Simulation summary

Within PET-OMat-S (machine-learned potential), substitutional tungsten on the niobium site (next to 2 As and 4 P) in triclinic TaNb₃As₂P₂ [#1] (1 of 9 replaced) is found to have a substitution energy of 1.38 eV.
Within PBEsol, substitutional lead on the magnesium site (site 1 of 2) in hexagonal Mg₂La [#194] (1 of 24 replaced) is found to have a substitution energy of -1.01 eV.
Within r2SCAN, Fe substituting for Ti in TiAu2 [I4/mmm] (1 in 9) is found to have a substitution energy of 1.76 eV.
Within SG4, substitutional tellurium on the arsenic site in orthorhombic In₄PAsSb₂ [#38] (1 of 4 replaced) (remark: doubtful: it includes the strain energy of another functional's geometry) is found to have a substitution energy of 0.12 eV.
Within r2SCAN, substitutional nickel on the zinc site in cubic PdAgZnIn [#216] (1 of 8 replaced) (remark: doubtful) is found to have a substitution energy of 0.59 eV.
Substitutional zinc on the magnesium site (site 3 of 5) in hexagonal Mg₁₅Sc [#187] (1 of 45 replaced) was studied in SCAN+rVV10 (remark: doubtful: it includes the strain energy of another functional's geometry), where its substitution energy equals -0.15 eV.
Substitutional silver on the calcium site in orthorhombic CaGe₂O₅ (1 of 4 replaced) was studied in PBEsol, where its substitution energy equals 7.87 eV.
Within AM05, Lu substituting for V in V [Im-3m] (1 in 32) (remark: doubtful: it includes the strain energy of another functional's geometry) is found to have a substitution energy of 2.03 eV.
Within PBEsol, substitutional lead on the silicon site in tetragonal NpNi₂Si₂ [#139] (1 of 16 replaced) (remark: doubtful) is found to have a substitution energy of 2.64 eV.
Within r²SCAN+rVV10, As substituting for O (site 1 of 4) in Ba2ZnO3 [C2/c] (1 in 12) is found to have a substitution energy of 5.11 eV.
Within HSE06, substitutional bromine on the sulfur site (site 1 of 3) in monoclinic Ti₄PdS₈ [#12] (1 of 16 replaced) (remark: doubtful: it includes the strain energy of another functional's geometry) is found to have a substitution energy of 0.22 eV.
Within PET-OMat-S (machine-learned potential), Si substituting for Sb (8-fold site) in RbSb [P21/c] (1 in 16) is found to have a substitution energy of 1.20 eV.
Within PBEsol, substitutional tellurium on the osmium site in rhombohedral Li₂NbOsO₆ [#148] (1 of 4 replaced) (remark: not the ground state) is found to have a substitution energy of -0.02 eV.
Within optB88-vdW, P substituting for N (site 4 of 4) in Nb5WC2N4 [P3m1] (1 in 16) (remark: doubtful: it includes the strain energy of another functional's geometry) is found to have a substitution energy of 3.54 eV.
Within HSE06, In substituting for Ge (next to 1 Ge and 3 Sn) in Sn5Ge5Si2 [Pm] (1 in 10) (remark: doubtful: it includes the strain energy of another functional's geometry) is found to have a substitution energy of 0.68 eV.
Within r2SCAN, substitutional chromium on the iron site (site 1 of 3) in tetragonal Fe₃Co₅ [#99] (1 of 12 replaced) is found to have a substitution energy of 0.97 eV.
Within LDA, substitutional germanium on the tin site in trigonal SnHgS₂ [#164] (1 of 9 replaced) is found to have a substitution energy of 0.40 eV.
Within r²SCAN+SOC, substitutional bismuth on the tin site (next to 3 Ge and 1 Si) in trigonal Si₂GeSn [#156] (1 of 12 replaced) (remark: doubtful) is found to have a substitution energy of 1.12 eV.
Within HSE06, substitutional arsenic on the sulfur site in monoclinic BaCoSO [#11] (1 of 8 replaced) is found to have a substitution energy of 2.73 eV.
Within MACE-MPA-0 (machine-learned potential), substitutional tungsten on the tantalum site in tetragonal TaNb₂Rh₃ [#123] (1 of 4 replaced) is found to have a substitution energy of 0.77 eV.
Cu substituting for Zn (site 3 of 4) in Zn2SSe [Pmc21] (1 in 16) was studied in r²SCAN+SOC, where its substitution energy equals 1.73 eV.
Within PET-OMat-S (machine-learned potential), substitutional manganese on the ruthenium site (7-fold site) in trigonal Ru₃Co₄Ge₂Si₂ [#156] (1 of 9 replaced) is found to have a substitution energy of -0.06 eV.
In substituting for Ga (site 1 of 3) in Mg2CuGa8 [Cmmm] (1 in 24) was studied in N12 (remark: doubtful: it includes the strain energy of another functional's geometry), where its substitution energy equals 0.34 eV.
Within LDA, substitutional hafnium on the gallium site (2-fold site) in tetragonal iron trigallide [#136] (1 of 24 replaced) (remark: doubtful: it includes the strain energy of another functional's geometry) is found to have a substitution energy of 0.75 eV.
Within r²SCAN+rVV10+SOC, substitutional palladium on the silicon site in tetragonal ditantalum silicide [#140] (1 of 8 replaced) is found to have a substitution energy of 1.50 eV.
Substitutional silicon on the phosphorus site (next to 3 P) in monoclinic P₂Se [#11] (1 of 16 replaced) was studied in r²SCAN+rVV10, where its substitution energy equals 0.73 eV.
Within optB88-vdW, substitutional cadmium on the hafnium site (6-fold site) in tetragonal Hf₃Si₂ [#127] (1 of 18 replaced) (remark: doubtful: it includes the strain energy of another functional's geometry) is found to have a substitution energy of 2.79 eV.
Within PBEsol, substitutional gold on the cobalt site (site 1 of 2) in monoclinic MgCo₆Zn₆ [#12] (1 of 12 replaced) is found to have a substitution energy of -0.12 eV.
Sr substituting for Ca in CaFeCoC2 [I-4m2] (1 in 5) was studied in TM (remark: doubtful: it includes the strain energy of another functional's geometry), where its substitution energy equals 0.26 eV.
Substitutional zinc on the palladium site in tetragonal PdAl₅ [#140] (1 of 8 replaced) was studied in PBEsol (remark: doubtful), where its substitution energy equals 2.52 eV.
Within HSE06, Ni substituting for Cu in BaCu2Al3 [P6/mmm] (1 in 12) is found to have a substitution energy of -0.18 eV.
As substituting for Te (site 3 of 4) in Cd3SeTe2 [Cm] (1 in 12) was studied in HSE06, where its substitution energy equals 1.99 eV.